First-principles data

Calculations on the Mg_Hf–Ta_Hf pair in hafnium oxide (Pca2_1, #29) (charge-state-specific ground-state geometry) with r2SCAN (remark: the supercell may bias an open shell's anisotropy; not checked against measurements) yield a lowest eigenvalue of the elastic dipole tensor in charge state -2, with the Fermi level at the VBM (positive for lattice expansion) of -3.0 eV, an intermediate principal double-force moment of the defect (elastic dipole, positive = expansive), charge -2, Fermi level at the top of the valence band of 3.3 eV and an elastic dipole tensor, max. principal value (q = -2, EF at VBM, > 0 for expansion) of 6.5 eV.

With HSEsol, we obtain for the Al_Ge–Al_Ge pair in rutile germanium dioxide (P4_2/mnm, #136) (charge-state-specific ground-state geometry) (remark: the supercell may bias an open shell's anisotropy; not checked against measurements) a minimum principal component of the elastic dipole tensor for q = 0 (positive = expansive) of -6.6 eV, a middle principal value of the elastic dipole tensor Pij at q = 0 (positive = expands the crystal) of 1.2 eV and a highest principal component of the elastic dipole tensor, P_max (charge state 0, positive for expansion of the host) of 9.4 eV.